Calculated properties

Calculations on AgKF2 (P6_3/mmc) (+3% (11-20) biaxial strain) with DD-PBE0 yield a calculated E_gap of 5.9 eV.
Calculations on HgTl2PbCl4 (C2/m) with r2SCAN0 yield a calculated direct band gap of 4.104 eV.
Calculations on Al2GaInSb4 (Cm) with DFT-HSE06 yield a ΔEf of -0.3 eV per atom.
Calculations on AgLi2Cl3 (Immm) with DFT-HSE06 (remark: doubtful: two programs disagree under PBEsol) yield a c-axis length of 12.36 Å.